OH-terminated amorphous SiO2 (4.1 OH nm⁻²), reaction [C2H3O2]* + Hf(MeCp)2Me2 → Me* + [C2H3O2]Hf(MeCp)2Me (Hf(MeCp)2Me2 = dimethylbis(methylcyclopentadienyl)hafnium) at a full inhibitor layer of acetic acid (bound by AcOH + OH* → C2H3O2* + H2O; 3.4 per nm²), cell footprint 1.45 nm², gas pressure set to 10 Pa; transition-state theory on optB88-vdW//r2SCAN+rVV10 (remark: not checked against measurements; an unconfirmed saddle; one patch of a glass that a learned potential made; the separated products may be too high; the slab has a lower form; with estimated vibrations); log10 of the net rate per site in s⁻¹ at 150 °C, ignoring competing reactions: -6.2; log10 of the net rate per site in s⁻¹ at 250 °C, ignoring competing reactions: -5.5; log10 of the net rate per site in s⁻¹ at 350 °C, ignoring competing reactions: -4.9